Q: What does HSE06 give for W on Hf's site next to Y on Hf's site in HfZrO4 (Pc) (polar orthorhombic phase, Hf and Zr in alternate (001) planes, charge 0, spin 1/2, about C1 symmetry, nucleus: Zr with 7 O at 2.02 to 2.27 Å, 3.41 Å from the atom with the most spin) (remark: hardly checked against measurements for such a metal; the isotropic part lacks core polarization)?
A: The axial hyperfine parameter b of ⁹¹Zr (defined by A∥ = a + 2b) is -0.75 MHz.

Q: What does HSE06 give for a nearest-neighbor Mg_Zr–C_O pair in baddeleyite (zirconium dioxide) (charge -1, spin 1/2, on the O site with 3 Zr at a mean 2.09 Å, about C1 symmetry, nucleus: Zr with 6 O at 2.10 to 2.29 Å and 1 C at 2.38 Å, 2.38 Å from the atom with the most spin) (remark: this charge is never the stable one; the isotropic part lacks core polarization)?
A: The axial hyperfine parameter b of ⁹¹Zr (defined by A∥ = a + 2b) is -9.59 MHz.

Task: estimate the DD-PBE0 on HSE06 geometries result for a nearest-neighbor Zr_Al–Zr_Al pair in aluminum nitride (AlN) (charge -1, spin 1/2, about Cs symmetry, nucleus: Zr with 5 N at 2.11 to 2.62 Å, part of the defect and with the most spin) (remark: hardly checked against measurements for such a metal; the orbital term is left out, and may be large; the isotropic part lacks core polarization).
Answer: axial hyperfine parameter b of ⁹¹Zr (defined by A∥ = a + 2b) 8.95 MHz